Calculated properties

monoclinic barium calcium tin telluride Ba2CaSnTe4 (P2/m, monoclinic), p-type conduction by r²SCAN+SOC -> Seebeck coefficient S at room temperature and doping concentration 1e+18 cm⁻³ 525 uV/K, Seebeck coefficient S at room temperature and doping concentration 1e+19 cm⁻³ 337 uV/K, Seebeck coefficient S at room temperature and doping concentration 1e+20 cm⁻³ 203 uV/K, Seebeck coefficient S at room temperature and doping concentration 1e+21 cm⁻³ 86 uV/K
TlTmSe2 (R-3m), electrons by HSE06 hybrid DFT -> Seebeck coefficient S at room temperature and doping concentration 1e+18 cm⁻³ -588 uV/K, Seebeck coefficient S at room temperature and doping concentration 1e+19 cm⁻³ -390 uV/K, Seebeck coefficient S at room temperature and doping concentration 1e+20 cm⁻³ -196 uV/K, Seebeck coefficient S at room temperature and doping concentration 1e+21 cm⁻³ -52 uV/K
cubic ordered InAs0.25P0.75 (P-43m, cubic), n-type carriers by HSE06+SOC -> Seebeck coefficient S at room temperature and doping concentration 1e+18 cm⁻³ -170 uV/K, Seebeck coefficient S at room temperature and doping concentration 1e+19 cm⁻³ -53 uV/K
orthorhombic calcium gallium arsenide Ca3GaAs3 (Pnma, orthorhombic), p-type conduction by HSE06+SOC -> Seebeck coefficient S at room temperature and doping concentration 1e+18 cm⁻³ 367 uV/K, Seebeck coefficient S at room temperature and doping concentration 1e+19 cm⁻³ 188 uV/K, Seebeck coefficient S at room temperature and doping concentration 1e+20 cm⁻³ 86 uV/K, Seebeck coefficient S at room temperature and doping concentration 1e+21 cm⁻³ 12 uV/K
monoclinic calcium gallium tantalum oxide CaGaTaO5 (C2/c, monoclinic), p-type conduction by r²SCAN+SOC -> Seebeck coefficient S at room temperature and doping concentration 1e+18 cm⁻³ 696 uV/K, Seebeck coefficient S at room temperature and doping concentration 1e+19 cm⁻³ 498 uV/K, Seebeck coefficient S at room temperature and doping concentration 1e+20 cm⁻³ 302 uV/K, Seebeck coefficient S at room temperature and doping concentration 1e+21 cm⁻³ 126 uV/K
tetragonal indium tungsten oxide In2WO6 (P42/mnm, tetragonal), p-type conduction by r²SCAN+SOC -> Seebeck coefficient S at room temperature and doping concentration 1e+18 cm⁻³ 583 uV/K, Seebeck coefficient S at room temperature and doping concentration 1e+19 cm⁻³ 386 uV/K, Seebeck coefficient S at room temperature and doping concentration 1e+20 cm⁻³ 198 uV/K, Seebeck coefficient S at room temperature and doping concentration 1e+21 cm⁻³ 60 uV/K
triclinic Rb2Mg(H2P2O7)2·2H2O (P-1, triclinic), n-type carriers by HSE06+SOC -> Seebeck coefficient S at room temperature and doping concentration 1e+18 cm⁻³ -406 uV/K, Seebeck coefficient S at room temperature and doping concentration 1e+19 cm⁻³ -215 uV/K, Seebeck coefficient S at room temperature and doping concentration 1e+20 cm⁻³ -70 uV/K
monoclinic Ag2HgGeTe3S (Cm, monoclinic), n-type carriers by HSE06+SOC -> Seebeck coefficient S at room temperature and doping concentration 1e+18 cm⁻³ -262 uV/K, Seebeck coefficient S at room temperature and doping concentration 1e+19 cm⁻³ -121 uV/K, Seebeck coefficient S at room temperature and doping concentration 1e+20 cm⁻³ -66 uV/K
Ti9SnO20 (C2/m), holes by HSE06+SOC -> Seebeck coefficient S at room temperature and doping concentration 1e+18 cm⁻³ 576 uV/K, Seebeck coefficient S at room temperature and doping concentration 1e+19 cm⁻³ 378 uV/K, Seebeck coefficient S at room temperature and doping concentration 1e+20 cm⁻³ 188 uV/K, Seebeck coefficient S at room temperature and doping concentration 1e+21 cm⁻³ 52 uV/K
rhombohedral Au3SbS3 (R3c, rhombohedral), n-type carriers by r²SCAN+SOC -> Seebeck coefficient S at room temperature and doping concentration 1e+18 cm⁻³ -538 uV/K, Seebeck coefficient S at room temperature and doping concentration 1e+19 cm⁻³ -343 uV/K, Seebeck coefficient S at room temperature and doping concentration 1e+20 cm⁻³ -161 uV/K, Seebeck coefficient S at room temperature and doping concentration 1e+21 cm⁻³ -36 uV/K
trigonal PbB2O3F2 (P31m, trigonal), n-type carriers by HSE06+SOC -> Seebeck coefficient S at room temperature and doping concentration 1e+18 cm⁻³ -667 uV/K, Seebeck coefficient S at room temperature and doping concentration 1e+19 cm⁻³ -469 uV/K, Seebeck coefficient S at room temperature and doping concentration 1e+20 cm⁻³ -275 uV/K, Seebeck coefficient S at room temperature and doping concentration 1e+21 cm⁻³ -112 uV/K
3R-MoSe2 (R3m), holes by HSE06+SOC -> Seebeck coefficient S at room temperature and doping concentration 1e+18 cm⁻³ 474 uV/K, Seebeck coefficient S at room temperature and doping concentration 1e+19 cm⁻³ 279 uV/K, Seebeck coefficient S at room temperature and doping concentration 1e+20 cm⁻³ 110 uV/K, Seebeck coefficient S at room temperature and doping concentration 1e+21 cm⁻³ 47 uV/K